compound & system & method & remark & electronic energy of reaction [eV] & Gibbs reaction energy at 200 °C, all gases at 1 bar each [eV] & Gibbs reaction energy at 300 °C, all gases at 1 bar each [eV] & Gibbs reaction energy at 400 °C, all gases at 1 bar each [eV] \\
\hline
reaction IrCp(CO)2(g) + 5 O2(g) → Ir(s) + 5 CO2(g) + 2 CO(g) + 5/2 H2(g) & - & r2SCAN+rVV10//rev-vdW-DF2 & this method missed its lab check, putting depositions too far uphill & -18.70 & -21.05 & -21.46 & -21.88 \\
reaction Ru(C2H5)Cp(CO)2(g) + 2/5 chd(g) → Ru(s) + 14/15 C6H6(g) + 19/10 C2H4(g) + 2 CO(g) & chd: 1,3-cyclohexadiene & RPBE//rev-vdW-DF2 & this method missed its lab check, putting depositions too far uphill & 1.57 & -1.08 & -1.58 & -2.08 \\